Q: What does DFT-HSE06 give for CsLi2Sb (space group Pmmn)?
A: The theoretical minimum direct band gap is 1.45 eV and the theoretical Eg^SOC is 1.39 eV.

Q: What does DFT-HSE06 give for calcium-ferrite-type CaGa2O4 (space group Pnma)?
A: The theoretical energy gap is 5.08 eV.